amorphous InGaZnO4, O atom (bonded to 2 In and 2 Ga; 3.44 Å from the defect) at interstitial H (charge -1; as a hydroxyl; nearest metals In at 2.6 Å, Zn at 2.6 Å, Ga at 2.7 Å, Ga at 2.8 Å and In at 3.0 Å) by LAK on r2SCAN geometries (remark: such values missed their lab check; a learned potential made the glass; metals trap two of the electrons, and in HSE06 such forms are almost never as stable as charge +1; includes a lasting rearrangement of the glass) -> quadrupole coupling C_Q of ¹⁷O 2.20 MHz
In-Ga-O in the amorphous phase (In:Ga at. ratio 1:1), O atom (bonded to 2 In and 1 Ga; to 3 In and 1 Ga without the defect; 2.76 Å from the defect) at an O vacancy (charge 0; the missing O was bonded to 2 In and 1 Ga; nearest metals In at 1.6 Å, In at 1.8 Å, Ga at 2.2 Å, Ga at 3.6 Å and Ga at 3.7 Å) by r2SCAN (remark: such values missed their lab check; a learned potential made the glass) -> quadrupole coupling C_Q of ¹⁷O 4.85 MHz, field-gradient asymmetry η 0.63